Computed values

Ca3Sn2Se2S3 (001) surface (I4/mmm, tetragonal); r2SCAN+rVV10; surface energy 0.4 J/m2
Cu3Au-type PtCu3 (221) surface; r²SCAN; surface energy 1.8 J/m2
CdZn2Sn3N6 (116) surface (I-4, tetragonal); r2SCAN+rVV10 (remark: may be polar); surface energy 2.1 J/m2
Ca7Cu8NiO16 (100) surface (Amm2, orthorhombic); r²SCAN (remark: may be polar); surface energy 1.2 J/m2